[r2SCAN] Tb5Si3B (space group P63/mcm): occupation n_5d per Tb atom = 2.1, occupied Tb 5d band center relative to the Fermi level = -2.05 eV, occupation n_3p per Si atom = 3.1, occupied Si 3p band center relative to the Fermi level = -1.80 eV, occupation n_2p per B atom = 2.2, occupied B 2p band center relative to the Fermi level = -1.24 eV
[r2SCAN] YCu2AlSi (space group I4mm): occupation n_3p per Si atom = 3.3, occupied Si 3p band center relative to the Fermi level = -3.30 eV
[r2SCAN] Ca2Rh4GaSn3 (space group P-4m2): occupation n_4d per Rh atom = 8.6, occupied Rh 4d band center relative to the Fermi level = -2.43 eV, occupation n_4s per Ga atom = 1.3, occupied Ga 4s band center relative to the Fermi level = -6.57 eV, occupation n_4p per Ga atom = 2.2, occupied Ga 4p band center relative to the Fermi level = -3.21 eV
[r2SCAN] ScAgInSn (space group Pmmm): occupation n_5p per In atom = 2.3, occupied In 5p band center relative to the Fermi level = -3.47 eV, occupation n_5s per Sn atom = 1.4, occupied Sn 5s band center relative to the Fermi level = -7.65 eV, occupation n_5p per Sn atom = 2.9, occupied Sn 5p band center relative to the Fermi level = -3.20 eV
[r2SCAN] Rh4Zn3Si (space group I4/mmm): occupation n_4d per Rh atom = 8.6, occupied Rh 4d band center relative to the Fermi level = -2.53 eV, occupation n_3d per Zn atom = 10, occupied Zn 3d band center relative to the Fermi level = -7.08 eV, occupation n_3p per Si atom = 2.8, occupied Si 3p band center relative to the Fermi level = -4.66 eV
[r2SCAN] LaCo2Zn (space group Pmma): occupation n_5d per La atom = 2.7, occupied La 5d band center relative to the Fermi level = -2.19 eV, occupation n_4f per La atom = 0.2, occupied La 4f band center relative to the Fermi level = -1.57 eV, occupation n_3d per Co atom = 7.8, occupied Co 3d band center relative to the Fermi level = -2.72 eV
[r²SCAN+U] Cu3Fe4CmO12 (space group Im-3): Cm 5f orbital occupancy per atom = 7.1, mean energy of filled Cm 5f states referenced to the top of the valence band = -1.12 eV, occupation n_2p per O atom = 5.0, oxygen 2p band centre (filled states only, valence band top at zero) = -3.05 eV
[r²SCAN+rVV10] TmH2Br (space group R-3m): occupation n_5d per Tm atom = 2.0, occupation n_1s per H atom = 1.2, hydrogen 1s band centre (filled states only, valence band top at zero) = -4.32 eV, occupation n_4p per Br atom = 5.3, bromine 4p band centre (filled states only, valence band top at zero) = -3.76 eV
[r²SCAN+U+rVV10] CsMoH2Cl8 (space group P-1): occupation n_5p per Cs atom = 6.0, cesium 5p band centre (filled states only, valence band top at zero) = -6.19 eV, occupation n_4d per Mo atom = 4.4, occupation n_1s per H atom = 0.4, hydrogen 1s band centre (filled states only, valence band top at zero) = -5.22 eV, occupation n_3p per Cl atom = 5.3
[r2SCAN] Np2O2S (space group P-3m1): occupation n_3p per S atom = 4.6, sulfur 3p band centre (filled states only, valence band top at zero) = -3.74 eV
[r²SCAN+rVV10] Pt(NH3)2(NO2)2 (space group C2/m): occupation n_1s per H atom = 0.4, hydrogen 1s band centre (filled states only, valence band top at zero) = -6.86 eV
[r2SCAN] Sc3Ag4Ge4 (space group Immm): occupation n_3d per Sc atom = 1.8, occupied Sc 3d band center relative to the Fermi level = -1.97 eV, occupation n_4d per Ag atom = 9.7, occupied Ag 4d band center relative to the Fermi level = -5.71 eV, occupation n_4s per Ge atom = 1.5, occupied Ge 4s band center relative to the Fermi level = -9.16 eV
[r2SCAN] SrGaGe (space group P-6m2): occupation n_4p per Ge atom = 3.3, occupied Ge 4p band center relative to the Fermi level = -3.22 eV
[r2SCAN] TaNi2Zn (space group P4/mmm): occupation n_5d per Ta atom = 4.2, occupied Ta 5d band center relative to the Fermi level = -2.69 eV, occupation n_3d per Ni atom = 8.9, occupied Ni 3d band center relative to the Fermi level = -2.13 eV, occupation n_3d per Zn atom = 10, occupied Zn 3d band center relative to the Fermi level = -7.42 eV
[r2SCAN] WCr8 (space group I4/mmm): occupation n_5d per W atom = 5.0, occupied W 5d band center relative to the Fermi level = -2.91 eV, occupation n_3d per Cr atom = 5.0, occupied Cr 3d band center relative to the Fermi level = -2.45 eV
[r2SCAN] Sc2InB2 (space group Cmmm): occupation n_3d per Sc atom = 1.9, occupied Sc 3d band center relative to the Fermi level = -2.14 eV, occupation n_5s per In atom = 1.1, occupied In 5s band center relative to the Fermi level = -6.22 eV, occupation n_5p per In atom = 2.3, occupied In 5p band center relative to the Fermi level = -2.77 eV
[r²SCAN+U] neptunium tribromide (space group P6_3/m): occupation n_6d per Np atom = 1.7, occupation n_5f per Np atom = 4.2, neptunium 5f band centre (filled states only, valence band top at zero) = -0.39 eV, occupation n_4p per Br atom = 5.3, bromine 4p band centre (filled states only, valence band top at zero) = -2.39 eV
[r²SCAN+rVV10] Pb4O2SBr2 (space group C2/m): occupation n_3p per S atom = 4.7, sulfur 3p band centre (filled states only, valence band top at zero) = -2.03 eV, occupation n_4p per Br atom = 5.4, bromine 4p band centre (filled states only, valence band top at zero) = -2.37 eV
[r2SCAN] Tl3AgCr4O14 (space group C2/c): occupation n_6s per Tl atom = 1.9, thallium 6s band centre (filled states only, valence band top at zero) = -2.50 eV, occupation n_6p per Tl atom = 0.4, thallium 6p band centre (filled states only, valence band top at zero) = -3.71 eV, occupation n_4d per Ag atom = 9.7, silver 4d band centre (filled states only, valence band top at zero) = -1.47 eV
[r2SCAN] Sr3Th3UN8 (space group R-3m): occupation n_5f per U atom = 2.6, uranium 5f band centre (filled states only, valence band top at zero) = -1.18 eV, occupation n_2p per N atom = 4.1, nitrogen 2p band centre (filled states only, valence band top at zero) = -1.59 eV
[r2SCAN] Li8Sb2Se (space group Immm): occupation n_5s per Sb atom = 1.6, antimony 5s band centre (filled states only, valence band top at zero) = -8.59 eV, occupation n_5p per Sb atom = 4.9, antimony 5p band centre (filled states only, valence band top at zero) = -1.64 eV, occupation n_4p per Se atom = 5.3, selenium 4p band centre (filled states only, valence band top at zero) = -3.25 eV
[r2SCAN] BaMgGa2Sn2 (space group P-3m1): occupation n_5p per Ba atom = 6.0, occupied Ba 5p band center relative to the Fermi level = -14.22 eV, occupation n_4s per Ga atom = 1.4, occupied Ga 4s band center relative to the Fermi level = -6.04 eV, occupation n_4p per Ga atom = 2.3, occupied Ga 4p band center relative to the Fermi level = -3.66 eV
[r2SCAN] ZnGa6Sn (space group P4/mmm): occupation n_3d per Zn atom = 10, occupied Zn 3d band center relative to the Fermi level = -7.79 eV, occupation n_4s per Ga atom = 1.3, occupied Ga 4s band center relative to the Fermi level = -5.29 eV, occupation n_4p per Ga atom = 1.9, occupied Ga 4p band center relative to the Fermi level = -4.39 eV
[r2SCAN] Ag6Mo2O7ClF3 (space group P3m1): occupation n_4d per Ag atom = 9.9, silver 4d band centre (filled states only, valence band top at zero) = -1.73 eV, occupation n_4d per Mo atom = 3.4, molybdenum 4d band centre (filled states only, valence band top at zero) = -5.13 eV, occupation n_2p per O atom = 4.8, oxygen 2p band centre (filled states only, valence band top at zero) = -3.72 eV
[r2SCAN] YNiCuGa2 (space group I-4m2): occupation n_4d per Y atom = 2.0, occupied Y 4d band center relative to the Fermi level = -2.38 eV, occupation n_3d per Ni atom = 8.9, occupied Ni 3d band center relative to the Fermi level = -1.76 eV, occupation n_3d per Cu atom = 9.7, occupied Cu 3d band center relative to the Fermi level = -3.45 eV
[r2SCAN] Hf2Pd9Bi (space group P4/mmm): occupation n_5d per Hf atom = 2.7, occupied Hf 5d band center relative to the Fermi level = -3.64 eV, occupation n_4d per Pd atom = 9.3, occupied Pd 4d band center relative to the Fermi level = -3.42 eV, occupation n_6s per Bi atom = 1.7, occupied Bi 6s band center relative to the Fermi level = -11.53 eV
[r2SCAN] Ag4TeS (space group Imma): occupation n_3p per S atom = 5.0, occupied S 3p band center relative to the Fermi level = -3.88 eV
[r2SCAN] gadolinium zirconate (space group Fd-3m): occupation n_5d per Gd atom = 1.1, gadolinium 5d band centre (filled states only, valence band top at zero) = -2.59 eV, occupation n_4f per Gd atom = 7.1, gadolinium 4f band centre (filled states only, valence band top at zero) = -2.63 eV, occupation n_4d per Zr atom = 1.7, zirconium 4d band centre (filled states only, valence band top at zero) = -3.09 eV
[r2SCAN] Y2Ti4Ga3C3 (space group C2/c): occupation n_4d per Y atom = 2.1, occupation n_3d per Ti atom = 2.7, occupied Ti 3d band center relative to the Fermi level = -2.31 eV, occupation n_4s per Ga atom = 1.1, occupied Ga 4s band center relative to the Fermi level = -6.56 eV, occupation n_4p per Ga atom = 2.4
[r2SCAN] IrGaB (space group Cmcm): occupation n_5d per Ir atom = 7.8, occupied Ir 5d band center relative to the Fermi level = -4.23 eV, occupation n_4s per Ga atom = 1.1, occupied Ga 4s band center relative to the Fermi level = -6.80 eV, occupation n_4p per Ga atom = 2.1, occupied Ga 4p band center relative to the Fermi level = -4.25 eV
[r2SCAN] Sn2(PO4)2(SO4) (space group Cc): occupation n_3p per S atom = 1.2, sulfur 3p band centre (filled states only, valence band top at zero) = -6.95 eV, occupation n_2p per O atom = 5.0, oxygen 2p band centre (filled states only, valence band top at zero) = -2.89 eV
[r2SCAN] Pt9Cu2Zn (space group P4/mmm): occupation n_5d per Pt atom = 9.0, occupied Pt 5d band center relative to the Fermi level = -3.44 eV, occupation n_3d per Cu atom = 9.7, occupied Cu 3d band center relative to the Fermi level = -2.37 eV, occupation n_3d per Zn atom = 10, occupied Zn 3d band center relative to the Fermi level = -7.29 eV